DFT results

formula & symmetry & case & method & remark & result \\
\hline
cadmium mercury zinc telluride (Cd$_{2}$HgZnTe$_{4}$) & Pmm2 & - & N12 & without LO-TO splitting & top zone-centre optical mode 166 1/cm \\
intermetallic Rh$_{5}$Pt & P4/mmm & - & hybrid DFT (HSE06) & doubtful: it includes the strain energy of another functional's geometry & ΔH$_{f}$ 0.00 eV/atom \\
MnFe2Ni3 & P2/m & - & PET-OMat-S (machine-learned potential) & without LO-TO splitting & top zone-centre optical mode 277 1/cm \\
iridium antimonide (IrSb$_{3}$) & Im-3 & under biaxial strain of -1.6% in the (111) plane & sX-LDA & doubtful: the gap is so narrow that the bands may be crossed or inverted & computed minimum direct band gap 0.032 eV \\